According to DFT-r2SCAN, a P-for-Se substitution (P_Se) in MoSeTe (space group P-3m1, trigonal) (substitution level 1/8) (remark: doubtful: it includes the strain energy of another functional's geometry) has a substitution energy E_sub of 1.14 eV.